## a-InGaZnO4 (low density, 5.24 g/cc), O atom (bonded to 2 Ga and 1 Zn; 3.18 Å from the defect) at interstitial H (charge -1; as H on metal; nearest metals Zn at 1.6 Å, Zn at 1.8 Å, Zn at 3.3 Å, Ga at 3.4 Å and Ga at 3.7 Å)
r2SCAN meta-GGA results
remark: such values missed their lab check; a learned potential made the glass; usually not the lowest form at this charge
¹⁷O quadrupolar coupling constant C_Q: 4.86 MHz
asymmetry parameter η of the electric field gradient tensor: 0.22